Simulation summary

partially F-substituted Si(100)-(2×1):H (one H per dimer atom, 5.1 H nm⁻² exchanged for F), removal of one surface atom as SiF2(g), lateral cell area of 1.18 nm² by HSE06//r²SCAN+rVV10 (remark: not checked against measurements; an upper bound) => ΔE_removal at the most favorable site found, with any ligands drawn from the surface 4.73 eV